Calculated properties

Formula  Symmetry  Case  Theory  Result
HfTiCN  P2/m  -  HISS  electronic density of states near the Fermi level (within about 0.2 eV) 0.221 states/eV per atom
Ti₄GaSn  P6̄m2  biaxially strained by -4.5% in the (112̄0) plane, cell otherwise fixed  DFT (r2SCAN)  electronic density of states near the Fermi level (within about 0.2 eV) 0.836 states/eV per atom; energy relative to the unstrained structure 71.52 meV atom⁻¹; average in-plane stress (tensile positive) -16.65 GPa
Ti₂Si  P6̄2m  -  rSCAN  electronic density of states near the Fermi level (within about 0.2 eV) 0.512 states/eV per atom
Sc2AgGa3  P3m1  on the lattice of Sc2CuGa3  HISS  electronic density of states near the Fermi level (within about 0.2 eV) 0.195 states/eV per atom